PBE predicts that neutral antisite aluminum on the nickel sublattice (Al_Ni) in tetragonal Al3CuNiIr [P4mm] (24-atom host supercell, chemical potentials taken from the elemental phases) has an energy of formation of 2.31 eV.